Simulation summary

low-density a-InGaZnO4 (ρ = 5.24 g/cm³), Ga atom (bonded to 4 O; 3.63 Å from the defect) at interstitial H (charge -1; as H on metal; nearest metals In at 1.8 Å, In at 2.8 Å, Ga at 3.0 Å, Zn at 3.2 Å and In at 3.3 Å) | r²SCAN (remark: such values missed their lab check; a learned potential made the glass; usually not the lowest form at this charge; includes a lasting rearrangement of the glass) | ⁷¹Ga quadrupolar coupling constant C_Q: -13.7 MHz | EFG asymmetry parameter η: 0.71